Simulation summary

r2SCAN ΔSCF on r2SCAN+rVV10 geometries predicts that a surface Ga atom (bonded to 3 N, and to Cl of the adsorbate; 0.1 Å below the adsorbate-free surface's top heavy atom; Ga-N 1.89 to 1.99 Å, Ga-adsorbate Cl 2.25 Å; one of 2 alike) beside intact adsorbed TaCl5 on clean GaN(10-10) (at a coverage of 1.01/nm²) (remark: its lab check passed, but had no case like this; partly dissociated, with a bond stretched by over 18%) has a Ga 2p3/2 core-level shift with respect to the substrate line of 0.94 eV, an initial-state Ga 2p3/2 chemical shift referenced to the substrate signal of 0.89 eV and a Ga 2p3/2 XPS shift due to final-state effects, measured from the substrate's own peak of 0.05 eV.
r2SCAN ΔSCF on r2SCAN+rVV10 geometries predicts that a surface Ga atom (bonded to 3 O, and to O of the adsorbate; 0.9 Å below the adsorbate-free surface's top heavy atom) beside the adsorbed product of the step O-H* + O-AlMe(OiPr)* → (O)2Al(OiPr)* + CH4 (earlier: AlMe2(OiPr) monomer binds at O-H and loses Me as CH4) on a-InGaZnO4 with OH coverage of 6.9 nm⁻² (at a coverage of 0.86/nm²) (remark: its lab check passed, but had no case like this; one small patch, and a learned potential made the glass; the surface is metastable, as it has a lower form; the product may have lower forms) has a Ga 2p3/2 core-level shift with respect to the substrate line of 1.02 eV, an initial-state Ga 2p3/2 chemical shift referenced to the substrate signal of 0.55 eV and a Ga 2p3/2 XPS shift due to final-state effects, measured from the substrate's own peak of 0.47 eV.
PBEsol ΔSCF on r2SCAN+rVV10 geometries predicts that a surface Ga atom (bonded to 5 O; 1.7 Å below the adsorbate-free surface's top heavy atom) beside reacted AlEt3 (split into C4H10Al (on Ga and O) and C2H5 (on Ga)) on bare β-Ga2O3(010) (coverage 0.73 per nm²) (remark: its lab check passed, but had no case like this; the surface is metastable, as it has a lower form; other products may be lower) has a Ga 2p3/2 core-level shift with respect to the substrate line of 0.39 eV.
PBEsol ΔSCF on r2SCAN+rVV10 geometries predicts that a Ga atom (bonded to 3 C, and to Ge of the surface) of intact adsorbed GaMe3 on clean Ge(100)-p(2×2) with buckled dimers (at a coverage of 0.78/nm²) (remark: not checked against measurements; at best metastable, as a reacted form is lower) has a Ga 2p3/2 BE shift vs. Ga with 3 C neighbors in gaseous Me3Ga of -2.94 eV.